Simulation summary

Q: What does r²SCAN give for trigonal In4Ga2Sb5As [P3m1] (remark: without LO-TO splitting)?
A: The top optical phonon is 240 cm-1.

Q: What does PET-OMat-S (machine-learned potential) give for rhombohedral CsIrSe2 [R3m] (remark: without LO-TO splitting)?
A: The top optical phonon is 208 cm-1.

Q: What does r²SCAN give for orthorhombic Nb2Pd3 [Immm] (-3% strain applied along the [010] axis) (remark: without LO-TO splitting)?
A: The top optical phonon is 213 cm-1.

Task: estimate the r²SCAN+D3(BJ) result for ZrTeS4 [P2/m] (remark: without LO-TO splitting).
Answer: top optical phonon 318 cm-1